First-principles data

Task: estimate the hybrid DFT (HSE06) result for InGaSb2 in Pmm2 (remark: doubtful).
Answer: mean magnitude of the group velocity on the Fermi surface 12.88 10⁵ m/s

Q: What does DFT-LDA give for orthorhombic AlAg3 in No. 25 (remark: doubtful)?
A: The mean magnitude of the group velocity on the Fermi surface is 9.373 10⁵ m/s.

Task: estimate the DFT-LDA result for hexagonal PdTaGe in No. 187 (remark: doubtful).
Answer: mean magnitude of the group velocity on the Fermi surface 3.123 10⁵ m/s

Q: What does DFT (r2SCAN) give for rhombohedral CuCa in No. 166 (remark: doubtful)?
A: The mean magnitude of the group velocity on the Fermi surface is 5.367 10⁵ m/s, the intraband plasma frequency ω_p (isotropic average) is 4.926 eV and the in-plane Drude plasma frequency is 5.005 eV.